Computed values

Q: What does r2SCAN meta-GGA give for the recoil ejection of O from the surface of chlorinated rutile TiO2(110), with 2.6 terminal Cl and 2.6 bridging Cl per nm² (kick along the outward normal to the O atom, which has 2 O-Ti bonds to the surface and lies 1.26 Å below the highest atom, 1.15 nm² cell at 0 K) (remark: on a coarse k-mesh that may miss the band edges)?
A: The calculated bandgap (E_g) of the slab model before recoil momentum is imparted is 2.15 eV.

Q: What does r2SCAN meta-GGA give for the recoil ejection of H2O from the surface of HF-modified α-quartz SiO₂(0001) (initially bare, siloxane-bridged, 7.0 HF/nm²) (H₂O kicked as a whole along the outward surface normal, no covalent bonds to the surface, O 0.60 Å below the highest atom, 1.44 nm² cell, 0 K) (remark: on a coarse k-mesh that may miss the band edges)?
A: The calculated bandgap (E_g) of the slab model before recoil momentum is imparted is 6.52 eV.

Q: What does r2SCAN meta-GGA give for the recoil ejection of SiHCl2 from the surface of Si(110) with an on-top H monolayer (one per top Si) plus an additional 1.6 HCl per nm² (SiHCl₂ group with 1 Si–Si back-bond and its Si at 1.09 Å below the outermost atom, launched as a whole along the outward normal, 1.25 nm² surface cell, T = 0 K) (remark: on a coarse k-mesh that may miss the band edges)?
A: The calculated bandgap (E_g) of the slab model before recoil momentum is imparted is 2.14 eV.

Q: What does r2SCAN meta-GGA give for the recoil ejection of InF from the surface of initially bare amorphous InGaZnO₄, then with 3.4 HF per nm² added (surface-normal impulse toward the vacuum on all of InF, linked to the slab by 4 In–O bonds, its In located 1.92 Å below the uppermost atom, 1.16 nm² cell at 0 K) (remark: a learned potential made the glass; on a coarse k-mesh that may miss the band edges)?
A: The calculated bandgap (E_g) of the slab model before recoil momentum is imparted is 2.12 eV.

Task: estimate the r2SCAN meta-GGA result for the (110) face of cubic AlSb [F-43m, #216] (bulk cleaved between atomic layers separated by 2.18 Å, 19.7 Å slab with Al and Sb in each outermost layer, after relaxation in the 1×1 in-plane cell) (remark: on a k-mesh that may miss the band edges).
Answer: calculated electronic gap of the slab including its surface bands 0.94 eV

Task: estimate the r2SCAN meta-GGA result for the recoil ejection of HfF4 from the surface of fluorinated monoclinic HfO2(-111), with 18.3 F per nm², then modified (O replaced by 2 F: 2.3 per nm²) (HfF₄ with its shared ligands kicked outward normal to the surface, its Hf bonded to 3 surface F atoms and its F atoms making 2 bonds to surface Hf, Hf 1.52 Å under the uppermost atom, 1.31 nm², 0 K) (remark: on a coarse k-mesh that may miss the band edges).
Answer: calculated bandgap (E_g) of the slab model before recoil momentum is imparted 4.97 eV